Calculated properties

[PBEsol on HSE06 geometries] wurtzite gallium nitride, platinum interstitial defect, charge +1, spin 1/2, about C1 symmetry, nucleus: Ga with 4 N at 1.90 to 1.95 Å, 3.63 Å from the atom with the most spin (remark: the isotropic part lacks core polarization): isotropic hf interaction constant a of ⁶⁹Ga = -11.9 MHz, dipolar hyperfine coupling T(⁶⁹Ga) (A∥ = A_iso + 2T) = 1.43 MHz